{"formula": "gaseous SiCl2(NMe2)2", "case": "name: dichlorobis(dimethylamino)silane", "xc": "G0W0@ωB97X-D3(BJ)//ωB97X-D3(BJ)", "remark": "not checked against measurements", "binding energy of the occupied level numbered 21 from the HOMO, degenerate sets counted once [eV]": 28.4}
{"formula": "gaseous Si(CH2SiMe3)(OMe)3", "case": "name: trimethoxy(trimethylsilylmethyl)silane", "xc": "G0W0@ωB97X-D3(BJ)//ωB97X-D3(BJ)", "remark": "not checked against measurements", "binding energy of the occupied level numbered 21 from the HOMO, degenerate sets counted once [eV]": 21.8, "binding energy of the occupied level numbered 22 from the HOMO, degenerate sets counted once [eV]": 21.8, "binding energy of the occupied level numbered 23 from the HOMO, degenerate sets counted once [eV]": 22.3, "binding energy of the occupied level numbered 24 from the HOMO, degenerate sets counted once [eV]": 22.7, "binding energy of the occupied level numbered 25 from the HOMO, degenerate sets counted once [eV]": 23.0, "binding energy of the occupied level numbered 26 from the HOMO, degenerate sets counted once [eV]": 30.8}